DFT results

indium on the arsenic site near the HfO<sub>2</sub>/indium-terminated InAs(001) interface, 1.1 Å into the InAs from interface 2, the lower cation-terminated (001) face of InAs against HfO2, at a site bonded to 4 In
functional: hybrid DFT (HSE06)
remark: one site in one model
total spin magnetic moment (q = +3): 1 μ_B
d<sub>min</sub> of the In atom (bond to O, q = +3): 2.140 angstrom
intrinsic atomic orbital (IAO) partial charge of In in charge state +3: 0.67 e
largest atomic Hirshfeld spin population, on In, charge state +3: 0.37 μ_B

amorphous mixed oxide of indium, gallium and zinc in the atomic proportions 5:1:6, In atom (bonded to 4 O; to 5 O without the defect; 2.41 Å from the defect) at an O vacancy holding one H (charge +1; as H on metal; the missing O was bonded to 3 In and 1 Zn; nearest metals Zn at 2.0 Å, In at 2.3 Å, In at 2.4 Å, In at 2.8 Å and In at 2.8 Å)
functional: LAK on r2SCAN geometries
remark: such values missed their lab check, which had only other elements; a learned potential made the glass
¹¹⁵In C_Q: 276 MHz

N_O near the a-SiO<sub>2</sub>/a-InGaZnO<sub>4</sub> interface, z = 6.5 Å into a-InGaZnO<sub>4</sub> (z = 0 at interface 1), bonding neighbors: 1 Ga, 1 In, 1 Zn
functional: HISS
remark: one site in one model; includes a wider rearrangement of the stack; its depth differs with its charge; the same calculation in HSE06 missed its lab check
effective correlation energy U for defect charge q = +1: -0.72 eV
effective correlation energy U for defect charge q = 0: 0.08 eV

amorphous GaZnO_x (Ga/Zn = 1/2), O atom (bonded to 1 Ga and 3 Zn at 1.85 to 2.10 Å) (the 3rd highest in coupling of 3 such), sample 7, generated by quenching, no defect introduced
functional: LAK on r2SCAN geometries
remark: such values missed their lab check; a learned potential made the glass
¹⁷O quadrupolar coupling constant C_Q: -3.38 MHz

amorphous In-Ga-Zn oxide (In:Ga:Zn = 2:3:1), H atom (neighbours Zn at 1.69 Å (which has 3 O), Ga at 1.76 Å (4 O); nearest O at 2.56 and 2.65 Å) at an O vacancy holding one H (charge 0; as H on metal; the missing O was bonded to 1 In, 1 Ga and 1 Zn; nearest metals Ga at 1.9 Å, Zn at 2.0 Å, In at 2.1 Å, In at 3.2 Å and In at 3.2 Å)
functional: LAK on r2SCAN geometries
remark: not checked against measurements; a learned potential made the glass; it may ionize in a larger cell; this form is never the stable one in HSE06
¹H Fermi contact hyperfine coupling: 61.7 MHz
¹H HFCC (smallest-magnitude principal component): 54.2 MHz
¹H HFCC (intermediate-magnitude principal component): 55.9 MHz
largest-magnitude principal value of the ¹H hyperfine tensor: 75.0 MHz

F⁻/NH<sub>4</sub>⁺ etching of the Ge-H bond of the GeH<sub>2</sub>(SiH<sub>3</sub>)-H cluster (model for SiGe) in water, 3 more waters included explicitly, 1 mol dm⁻³ etchant with its components already associated, proceeds directly with no adduct
functional: ωB97M-V/C-PCM//B3LYP-D4
remark: this method missed its lab check; ωB97M-V's barriers for Ge and SiGe are far above those from measured etch rates
activation free energy at 25 °C (largest rise from the reactants or any earlier minimum): 147.5 kJ mol⁻¹
log10 of the Eyring rate constant per bond (s⁻¹) at 25 °C and 1 M preassociated etchant: -13.0

hydroxylated In<sub>2</sub>O<sub>3</sub> (bixbyite) (111), 3.4 bridging OH/nm^2, reaction O-SnI3* + H2O → O-SnI2(OH)* + HI (co-reactant's ligand exchange; following O-H* + SnI4 → O-SnI3* + HI; the grafted Sn is bonded to one O and one OH of the surface), in-plane supercell area 1.78 nm²
functional: ωB97M-V//r2SCAN+rVV10
remark: not checked against measurements
ΔE<sub>ads</sub> before reaction (negative if bound): -1.06 eV
energy of the separated products relative to the separated reactants: 0.78 eV
product-complex energy relative to the separated reactants (products adsorbed, not yet desorbed): 0.30 eV
desorption energy of the gas-phase product: 0.48 eV

cubic ordered Mg<sub>0.75</sub>Cd<sub>0.25</sub>Te (P-43m, cubic), As<sub>i</sub>, ordered alloy, under the most favorable growth conditions for the defect, Δμ_As = 0 eV relative to the elemental phase
functional: r2SCAN+rVV10 with HSE06 band edges
remark: a lower state may be missing; not checked against measurements
ΔE<sub>f</sub>(q = +2) with the Fermi energy at the VBM: 0.86 eV
ΔE<sub>f</sub>(q = +1) with the Fermi energy at the VBM: 1.13 eV
ΔE<sub>f</sub>(q = 0) with the Fermi energy at the VBM: 2.51 eV
ΔE<sub>f</sub>(q = -1) with the Fermi energy at the VBM: 3.96 eV
ΔE<sub>f</sub>(q = -2) with the Fermi energy at the VBM: 7.48 eV
ΔE<sub>f</sub>(q = -3) with the Fermi energy at the VBM: 10.10 eV

a-GeSe<sub>2</sub>, one H2O molecule
functional: PBE0-D3(BJ) on r2SCAN+rVV10 geometries
remark: not checked against measurements; a learned potential made the glass
dissolution energy at the most favourable site (referenced to the free gas, negative for binding, 5-cell median): -0.51 eV

cubic rhodium (Rh) (Fm-3m, cubic), Ag impurity on the (111) surface, close-packed B step (triangular riser) of the non-reconstructed (332) vicinal face, 12.3 Å terrace width, Ag line density 1 per 8.0 Å of step, reference state: Ag dopant in a topmost-layer Rh site midway across the terrace
functional: DFT (PBEsol)
remark: not checked against measurements
E<sub>site</sub> (solute replacing Rh at the step edge): -0.38 eV
relative energy of the solute on a first-layer Rh lattice site at the base of the step: 0.76 eV
E<sub>site</sub> (solute adatom attached to the step, μ_Rh = E<sub>bulk</sub> per atom): -0.31 eV
site energy as a terrace adatom (extra Rh atom referenced to the bulk): 0.27 eV

Ni(CO)<sub>4</sub> dissociation into Ni(CO)<sub>3</sub> and CO on the Ni-terminated (100) surface of δ-Ni<sub>2</sub>Si (lattice axes b < a < c)
functional: r2SCAN+rVV10//rev-vdW-DF2
remark: the same calculation in rev-vdW-DF2 missed its lab check; it probably has a faster way to split; no saddle, as the path falls straight to the products; the top lies below the separated reactants or products
barrier along the proposed path, relative to the adsorbed reactant: -0.06 eV
energy of the highest point on the proposed path relative to the gas-phase reactant: -2.28 eV

rhombohedral germanium telluride (GeTe) (R3m, rhombohedral), polar rhombohedral structure, in uniaxial strain normal to (10-10), lateral lattice held
functional: DFT (r2SCAN)
Cauchy stress at 4.5% tensile strain: 1.42 GPa
Cauchy stress at 6% tensile strain: 1.22 GPa